Mo3Rh (Pm-3n) by r2SCAN -> wavenumber of the lowest-lying optical phonon at the Brillouin zone centre (negative if imaginary) 99.60 cm⁻¹
Cu3WTi4 (P4/mmm, tetragonal) by MACE-MPA-0 (machine-learned potential) -> wavenumber of the lowest-lying optical phonon at the Brillouin zone centre (negative if imaginary) 72.98 cm⁻¹
CuCaAsF (P4/nmm, tetragonal) by PBEsol -> wavenumber of the lowest-lying optical phonon at the Brillouin zone centre (negative if imaginary) 89.38 cm⁻¹
V3Si5Ge (C2, monoclinic) by PBEsol -> wavenumber of the lowest-lying optical phonon at the Brillouin zone centre (negative if imaginary) 144.7 cm⁻¹